compound	symmetry	functional	E_f [eV atom⁻¹]
SnCdO2	Pm	MACE-MPA-0 (machine-learned potential)	-1.23